Simulation summary

Fe₂RhAu (I4/mmm, no. 139), (100) surface plane, t_film = 7.6 Å by DFT-r2SCAN => surface energy 2.06 J/m2
Ti₄VFe₅ (P4/mmm, no. 123), (110) surface plane, t_film = 8.2 Å by DFT-r2SCAN (remark: doubtful) => mean distance to the nearest neighbour 2.530 Å, distance between the film's outermost nuclei 6.452 Å, shortest distance between two atoms 2.468 Å
vacancy-ordered double perovskite K2TiCl6 (Fm-3m), (111) surface, 22.5 Å film by HISS (remark: doubtful: it includes the strain energy of another functional's geometry) => surface energy 0.05 J/m2
CaAgSb (Pnma), (010) surface, 9.1 Å film by HSE12 => electron affinity 2.92 eV
Heusler TiCu₂Al, point defect Ag_Cu, 1-in-16 replacement by optB86b-vdW (remark: doubtful: it includes the strain energy of another functional's geometry) => substitution energy 0.64 eV
TiMo₂S₅Se (Cm, no. 8), two-dimensional crystal, 2-layer-thick film by rVV10 (remark: doubtful) => work function 5.99 eV
D019 MoIr₃, point defect Cr_Mo, 1-in-6 replacement by DFT-PBEsol => substitution energy 0.63 eV
InGa4AlSb6 (Pm), Sn substituting for Al, 1 in 4 by r2SCAN+SOC (remark: doubtful: it includes the strain energy of another functional's geometry) => substitution energy 0.95 eV